{"compound": "AlHfN4Ta", "space_group": "P2_1/c", "method": "r2SCAN meta-GGA", "compression modulus [GPa]": 279}
{"compound": "Li7Hf14N18", "space_group": "P-31m", "method": "r2SCAN meta-GGA", "compression modulus [GPa]": 199}
{"compound": "O4TiV", "space_group": "I-4", "method": "r²SCAN+U", "compression modulus [GPa]": 197}
{"compound": "Ag5Mg3", "space_group": "P-4m2", "method": "r2SCAN meta-GGA", "compression modulus [GPa]": 78}
{"compound": "SSc2Si2SrY2", "space_group": "P4/mmm", "method": "r2SCAN meta-GGA", "compression modulus [GPa]": 68}
{"compound": "MgO3Sn", "space_group": "P-31c", "method": "r2SCAN meta-GGA", "compression modulus [GPa]": 137}
{"compound": "MnO7V3", "space_group": "Pnma", "method": "r²SCAN+U", "compression modulus [GPa]": 81}
{"compound": "Au3MnSn4", "space_group": "P-3m1", "method": "r2SCAN meta-GGA", "compression modulus [GPa]": 79}
{"compound": "Ag12Cd5GaGdSe12Sn5Te12", "space_group": "P1", "method": "r²SCAN+rVV10", "compression modulus [GPa]": 43}
{"compound": "GdGe16PTe30", "space_group": "P1", "method": "r²SCAN+rVV10", "compression modulus [GPa]": 19}
{"compound": "HgSn9Se18", "space_group": "C2/m", "method": "r²SCAN+rVV10", "compression modulus [GPa]": 30}
{"compound": "GdCu6AlSb6F42", "space_group": "P-1", "method": "r2SCAN meta-GGA", "compression modulus [GPa]": 18}